First-principles data

Compound, Functional, Remark, Thermochemical threshold energy at 0 K [eV]
the gas-phase dissociative ionization e⁻ + CoH2F → CoH2 + F⁺ + 2 e⁻, PBE0-D3(BJ)//ωB97X-D3(BJ), "not checked against measurements; a ground state's spin is unsure; a species has a lower, rearranged form", 20.42
gas-phase dissociative ionization e⁻ + SnCl(OEt) → SnCl⁺ + OEt + 2 e⁻, PBE0-D3(BJ)//ωB97X-D3(BJ), not checked against measurements; a structure keeps a stray imaginary mode, 10.45